First-principles data

bare MgO(100), Si atom (in a molecule with no bond to the surface; bonded to N and 3 C; one of 2 alike) of intact adsorbed SiMe3(NHSiMe3), coverage 0.71 per nm² by HSE06 ΔSCF on r2SCAN+rVV10 geometries (remark: not checked against measurements) → core-level Si 2p3/2 binding-energy shift relative to Si bonded to N and 3 C in gaseous SiMe3(NHSiMe3) -0.49 eV
a-Al2O3 (7.2 F/nm²), Si atom (bonded to 2 H and 2 I) of intact adsorbed SiH2I2, areal coverage of 0.90 per square nanometer by HSE06 ΔSCF on r2SCAN+rVV10 geometries (remark: not checked against measurements; one small patch, and a learned potential made the glass; the surface is metastable, as it has a lower form) → binding-energy shift ΔE_B of the Si 2p3/2 level from that of Si bound to 2 H and 2 I in gaseous SiH2I2 0.11 eV
bare W(110), Si atom (in SiH2; bonded to 2 H, and to 3 W of the surface) of reacted SiH3Cl (split into SiH3 (on W) and Cl (on W)), coverage 0.88 per nm² by RPBE ΔSCF on r2SCAN+rVV10 geometries (remark: not checked against measurements; other products may be lower) → ΔBE(Si 2p3/2) vs. Si bonded to 3 H and Cl in SiH3Cl(g) (adsorbate-free surface work function added) -3.46 eV
dried a-SiO2 with strained, exposed Si atoms and 1.4 free OH groups per nm², Si atom (bonded to 3 O and C) of intact adsorbed SiPh(OMe)3, areal coverage of 0.69 per square nanometer by HSE06 ΔSCF on r2SCAN+rVV10 geometries (remark: not checked against measurements; one small patch, and a learned potential made the glass; the surface is metastable, as it has a lower form; at best metastable, as a reacted form is lower) → Si 2p3/2 core-level shift vs. Si bonded to 3 O and C in gas-phase SiPh(OMe)3 1.49 eV
Si(100)-(2×1) with every dimer capped by one OH and one H, the OH groups aligned on one side of the row, Si atom (in Cl4Si2; bonded to 3 Cl and Si) of the adsorbed product of the step O-H* + O-Si(SiCl3)Cl2* → (O)2Si(SiCl3)Cl* + HCl (earlier: Si2Cl6 binds at O-H and loses Cl as HCl; SiCl3 = trichlorosilyl), areal coverage of 0.85 per square nanometer by r2SCAN ΔSCF on r2SCAN+rVV10 geometries (remark: not checked against measurements; the surface is metastable, as it has a lower form; the product may have lower forms) → Si 2p3/2 core-level shift with respect to Si bound to 3 Cl and another Si in gaseous Si2Cl6 -1.78 eV, initial-state contribution to the Si 2p3/2 core-level shift relative to Si bonded to 3 Cl and Si in gas-phase Si2Cl6 -0.78 eV, ΔBE_final-state(Si 2p3/2) vs. Si bonded to 3 Cl and Si in Si2Cl6(g) -1.00 eV
clean β-Si3N4(0001) surface, Si atom (bonded to 2 H and 2 N, and to N of the surface) of intact adsorbed SiH2(NHtBu)2, areal coverage of 0.67 per square nanometer by r2SCAN ΔSCF on r2SCAN+rVV10 geometries (remark: not checked against measurements; the surface is metastable, as it has a lower form; partly dissociated, with a bond stretched by over 18%; at best metastable, as a reacted form is lower) → core-level Si 2p3/2 binding-energy shift (relative to Si bonded to 2 H and 2 N in gaseous SiH2(NHtBu)2) 0.42 eV, initial-state part of the Si 2p3/2 shift (relative to Si bonded to 2 H and 2 N in gaseous SiH2(NHtBu)2) 1.81 eV, final-state (screening) part of the Si 2p3/2 shift (relative to Si bonded to 2 H and 2 N in gaseous SiH2(NHtBu)2) -1.39 eV
clean β-Ga2O3(010) surface, Si atom (in C4H12NSi; bonded to N and 2 C, and to O of the surface) of reacted SiMe2(NMe2)2 (split into C4H12NSi (on Ga and O) and C2H6N (on Ga)), areal coverage of 0.73 per square nanometer by r2SCAN ΔSCF on r2SCAN+rVV10 geometries (remark: not checked against measurements; the surface is metastable, as it has a lower form; other products may be lower) → Si 2p3/2 CLS w.r.t. Si coordinated to 2 N and 2 C in the free Me2Si(NMe2)2 molecule 1.75 eV, initial-state part of the Si 2p3/2 shift (relative to Si bonded to 2 N and 2 C in gaseous SiMe2(NMe2)2) 2.77 eV, final-state (screening) part of the Si 2p3/2 shift (relative to Si bonded to 2 N and 2 C in gaseous SiMe2(NMe2)2) -1.02 eV
bare Cu(100), Si atom (bonded to 3 C and Cl) of intact adsorbed SiMe3Cl, coverage 0.99 per nm² by RPBE ΔSCF on r2SCAN+rVV10 geometries (remark: not checked against measurements; the hole is probably overscreened in this small cell) → vacuum-referenced Si 2p3/2 binding-energy shift (work function of the adsorbate-free surface added) vs. Si bonded to 3 C and Cl in gas-phase trimethylsilyl chloride -0.89 eV